Q: What does r²SCAN with semicore states give for a Ga atom (bonded to 4 O at 1.80 to 1.91 Å) in non-crystalline In–Ga–Zn oxide with [In]:[Ga]:[Zn] = 1:3:6 (non-defective cell, melt-quench realization 1) (remark: such values missed their lab check; a learned potential made the glass)?
A: The gallium-71 quadrupolar coupling C_Q is 17.6 MHz.

Task: estimate the r²SCAN on HSE06 geometries result for a substitutional Al impurity complexed with a single vacancy in diamond cubic Si (charge -2, spin 1/2, about C2h symmetry, nucleus: Si with 4 Si at 2.34 to 2.37 Å, 2.36 Å from the atom with the most spin, mean of 4 alike).
Answer: atomic spin population (Voronoi partitioning) 0.019 electrons

Task: estimate the r2SCAN result for one impact of a neutral 35 eV Ar atom on bare monoclinic HfO2(-111) (incident along the normal, aimed at a point 0.1 Å from the highest atom, which is O, on a line that passes 0.10 Å from O at the top and 1.82 Å from Hf 0.9 Å below the top, slab at 0 K) (remark: not checked against measurements; one trajectory, not a mean).
Answer: energy of the relaxed post-impact slab and all outgoing species at rest, relative to the initial slab plus the isolated projectile 1.44 eV

Q: What does PBEsol on r²SCAN geometries give for the intrinsic stacking fault on (111) in AlAs [F-43m] (under 2% tensile biaxial strain in the plane)?
A: The electron potential-energy step across the fault, towards the cation face is 0.064 eV.